Mo(PF3)5* dissociation to Mo(PF3)4* + PF3* on Si-terminated MoSi2(112) (tetragonal phase) by harmonic transition-state theory on rev-vdW-DF2 (remark: this method missed its lab check on barriers; the surface itself rearranges) => log10 of the backward rate constant in s⁻¹ (300 °C, per site at unit coverages) 3.5
the reaction BH2I* → BH2* + I* on Cu(111) by harmonic transition-state theory on rev-vdW-DF2 (remark: this method missed its lab check on barriers; no saddle, as the path falls straight to the products; a reactant or product has no intact minimum) => log10 of the backward rate constant in s⁻¹ (300 °C, per site at unit coverages) 8.2
amidinate ligand loss Al(Me-amd)(CH3)2* → Al(CH3)2* + Me-amd* on mixed Al/Co-terminated CoAl(110), Me-amd: N,N'-dimethylacetamidinate by harmonic transition-state theory on optB88-vdW//rev-vdW-DF2 (remark: the same calculation in rev-vdW-DF2 missed its lab check on barriers; the barrier may be far too high, as the path may not begin at the reactant's lowest pose) => log10 of the backward rate constant in s⁻¹ (300 °C, per site at unit coverages) 8.1, log10 of the reaction probability per collision from the gas (300 °C) 0.0
the reaction HCl* → Cl* + H* on Rh(211) by harmonic transition-state theory on optB88-vdW//rev-vdW-DF2 (remark: the same calculation in rev-vdW-DF2 missed its lab check on barriers; no saddle, as the path falls straight to the products; a reactant or product has no intact minimum) => log10 of the backward rate constant in s⁻¹ (300 °C, per site at unit coverages) -1.4
the reaction Ti(CH3CH(CH3)O)2N* + H* → Ti(CH3CH(CH3)O)N* + CH3CH(CH3)OH* on N/Ti-terminated TiN(100) by harmonic transition-state theory on optB88-vdW//rev-vdW-DF2 (remark: the same calculation in rev-vdW-DF2 missed its lab check on barriers; the saddle is only one stage's, and another may be higher; a lower minimum than the products' lies just after the saddle; DFT didn't follow the whole path) => log10 of the backward rate constant in s⁻¹ (300 °C, per site at unit coverages) 11.0
dissociation of adsorbed Zn(C2H5)F into adsorbed Zn(C2H5) and F on Mo(110) by harmonic transition-state theory on optB88-vdW//rev-vdW-DF2 (remark: the same calculation in rev-vdW-DF2 missed its lab check on barriers; no saddle, as the path falls straight to the products) => log10 of the backward rate constant in s⁻¹ (300 °C, per site at unit coverages) 7.9, log10 of the reaction probability per collision from the gas (300 °C) 0.0
surface reaction Co(CH3N(CH3)CH2CHN(CH3)CH3)Cl2* = CoCl2* + CH3N(CH3)CH2CHN(CH3)CH3* at Co(0001) by harmonic transition-state theory on rev-vdW-DF2 (remark: this method missed its lab check on barriers; a reactant or product has no intact minimum) => log10 of the backward rate constant in s⁻¹ (300 °C, per site at unit coverages) 4.9
the reaction SiI2N(C(CH3)(NCH3))(CH3)* → Me-amd* + SiI2* on Ni-terminated δ-Ni2Si(100) (axes b < a < c), Me-amd: N,N'-dimethylacetamidinate by harmonic transition-state theory on RPBE//rev-vdW-DF2 (remark: a bond is so stretched that an adsorbate may be little more than its pieces; the barrier may be too low, as DFT didn't follow the whole path) => log10 of the backward rate constant in s⁻¹ (300 °C, per site at unit coverages) 6.8
dissociation of adsorbed SiHOH into adsorbed SiOH and H on Ru(10-11) by harmonic transition-state theory on rev-vdW-DF2 (remark: this method missed its lab check on barriers) => log10 of the backward rate constant in s⁻¹ (300 °C, per site at unit coverages) 5.0
reaction Cu(dmap)* + H* → Cu* + Hdmap* on Al-terminated θ-CuAl2(001), Hdmap: 1-dimethylamino-2-propanol, dmap: 1-dimethylamino-2-propoxide by harmonic transition-state theory on RPBE//rev-vdW-DF2 (remark: the surface itself rearranges; the saddle is only one stage's, and another may be higher; DFT didn't follow the whole path) => log10 of the backward rate constant in s⁻¹ (300 °C, per site at unit coverages) 9.9
conversion of surface-bound SiI2N(C(CH3)(NCH(CH3)2))(CH(CH3)2) to surface-bound SiIN(C(CH3)(NCH(CH3)2))(CH(CH3)2) plus one iodine adatom on the nickel/silicon-terminated (111) face of NiSi by harmonic transition-state theory on optB88-vdW//rev-vdW-DF2 (remark: the same calculation in rev-vdW-DF2 missed its lab check on barriers; the surface itself rearranges; the saddle has no imaginary mode on a rigid slab; close to its periodic image, so may depend on the cell's size) => log10 of the backward rate constant in s⁻¹ (300 °C, per site at unit coverages) 7.2
the reaction HCOOH* + F* → HCOO* + HF* on Ir(211) by harmonic transition-state theory on rev-vdW-DF2 (remark: this method missed its lab check on barriers; a lower minimum than the products' lies just after the saddle; the saddle is mainly another motion than the bond's breaking) => log10 of the backward rate constant in s⁻¹ (300 °C, per site at unit coverages) 8.2
Ti(CH3)Br3* → TiBr3* + CH3* on Al-terminated Al3Ti(110) by harmonic transition-state theory on optB88-vdW//rev-vdW-DF2 (remark: the same calculation in rev-vdW-DF2 missed its lab check on barriers; the program warned about an electronic state; a stray imaginary mode, so a lower structure may lie near; no saddle was found on the path) => log10 of the backward rate constant in s⁻¹ (300 °C, per site at unit coverages) 10.4
Si3H8* → SiH3SiH2* + SiH3* on Si-terminated Mo5Si3(110) by harmonic transition-state theory on r²SCAN+rVV10//rev-vdW-DF2 (remark: the same calculation in rev-vdW-DF2 missed its lab check on barriers; it probably has a faster way to split; only an estimate, as no saddle converged; a reactant or product has no intact minimum) => log10 of the backward rate constant in s⁻¹ (300 °C, per site at unit coverages) -4.6
the reaction CNH2* → NH2* + C* on Si-terminated NbSi2(10-12) by harmonic transition-state theory on rev-vdW-DF2 (remark: this method missed its lab check on barriers) => log10 of the backward rate constant in s⁻¹ (300 °C, per site at unit coverages) -2.9
the reaction Zn(C2H5)(acac)* → Zn(acac)* + C2H5* on Ni(111), acac: acetylacetonate by harmonic transition-state theory on RPBE//rev-vdW-DF2 (remark: no saddle, as the path falls straight to the products) => log10 of the backward rate constant in s⁻¹ (300 °C, per site at unit coverages) -0.4, log10 of the reaction probability per collision from the gas (300 °C) -15.9
bond scission in adsorbed SiFI yielding SiI* + F* on the Si/Ti-terminated (131) plane of the C54 polymorph of TiSi2 (Miller indices for a < b < c) by harmonic transition-state theory on optB88-vdW//rev-vdW-DF2 (remark: the same calculation in rev-vdW-DF2 missed its lab check on barriers; the surface itself rearranges) => log10 of the backward rate constant in s⁻¹ (300 °C, per site at unit coverages) 11.0
the reaction SiH2* → SiH* + H* on Co/Si-terminated CoSi(100) precovered with 12.8 Si per nm², 1.17 nm² cell by harmonic transition-state theory on RPBE//rev-vdW-DF2 (remark: the surface itself rearranges; the layer rearranges into a higher form than its reference, and a lower one may exist) => log10 of the backward rate constant in s⁻¹ (300 °C, per site at unit coverages) 9.1
Ta(HI)(NH)I4* → Ta(NH)I4* + HI* on the N-terminated ε-TaN(10-11) surface by harmonic transition-state theory on optB88-vdW//rev-vdW-DF2 (remark: the same calculation in rev-vdW-DF2 missed its lab check on barriers; a reactant or product has no intact minimum; further bonds break past the saddle) => log10 of the backward rate constant in s⁻¹ (300 °C, per site at unit coverages) -13.7
elementary step AlH(CH3)2Cl* → Al(CH3)2Cl* + H* on the Al-terminated (110) surface of γ-TiAl by harmonic transition-state theory on rev-vdW-DF2 (remark: this method missed its lab check on barriers; the saddle has no imaginary mode on a rigid slab) => log10 of the backward rate constant in s⁻¹ (300 °C, per site at unit coverages) 7.7
SiF3N(CH3)2* → SiF2N(CH3)2* + F* on the Si-terminated NiSi2(111) surface by harmonic transition-state theory on RPBE//rev-vdW-DF2 (remark: DFT didn't follow the whole path) => log10 of the backward rate constant in s⁻¹ (300 °C, per site at unit coverages) 2.3, log10 of the reaction probability per collision from the gas (300 °C) -17.7
the reaction SiCl2F2* → SiClF2* + Cl* on Si-terminated MnP-type RhSi(011) (axes b < a < c) by harmonic transition-state theory on RPBE//rev-vdW-DF2 => log10 of the backward rate constant in s⁻¹ (300 °C, per site at unit coverages) -5.2, log10 of the reaction probability per collision from the gas (300 °C) -14.9
Al(C2H5)3F(ads) → Al(C2H5)2F(ads) + C2H5(ads) on mixed-terminated (Al/Rh) RhAl(110) by harmonic transition-state theory on r²SCAN+rVV10//rev-vdW-DF2 (remark: the same calculation in rev-vdW-DF2 missed its lab check on barriers) => log10 of the backward rate constant in s⁻¹ (300 °C, per site at unit coverages) 8.1
the reaction HBr* → Br* + H* on Al-terminated Al3Ta(110) by harmonic transition-state theory on optB88-vdW//rev-vdW-DF2 (remark: the same calculation in rev-vdW-DF2 missed its lab check on barriers; a lower minimum than the products' lies just after the saddle) => log10 of the backward rate constant in s⁻¹ (300 °C, per site at unit coverages) 0.7
the reaction Ru(C6H6)(chd)* → Ru(chd)* + C6H6* on Ru/Si-terminated CsCl-type RuSi(110), chd: 1,3-cyclohexadiene by harmonic transition-state theory on RPBE//rev-vdW-DF2 (remark: only an estimate, as no saddle converged) => log10 of the backward rate constant in s⁻¹ (300 °C, per site at unit coverages) -16.7, log10 of the reaction probability per collision from the gas (300 °C) -32.5
dissociation of adsorbed SiH2OH into adsorbed SiHOH and H on W(110) by harmonic transition-state theory on RPBE//rev-vdW-DF2 => log10 of the backward rate constant in s⁻¹ (300 °C, per site at unit coverages) 8.9
Si3H8* → SiH3SiH2* + SiH3* reaction on silicon-terminated PtSi(011) (axes b < a < c) by harmonic transition-state theory on RPBE//rev-vdW-DF2 => log10 of the backward rate constant in s⁻¹ (300 °C, per site at unit coverages) -7.7, log10 of the reaction probability per collision from the gas (300 °C) -14.2
the reaction CHC* → CH* + C* on Si-terminated CoSi2(111) by harmonic transition-state theory on rev-vdW-DF2 (remark: this method missed its lab check on barriers; the surface itself rearranges) => log10 of the backward rate constant in s⁻¹ (300 °C, per site at unit coverages) 9.9
the reaction Al(CH3CH(CH2)CH3)2* + RuCl4* → Al(CH3CH(CH2)CH3)2Cl* + RuCl3* on Al-terminated RuAl(100) by harmonic transition-state theory on optB88-vdW//rev-vdW-DF2 (remark: the same calculation in rev-vdW-DF2 missed its lab check on barriers; a bond is so stretched that an adsorbate may be little more than its pieces; the barrier may be too low, as DFT didn't follow the whole path) => log10 of the backward rate constant in s⁻¹ (300 °C, per site at unit coverages) 4.2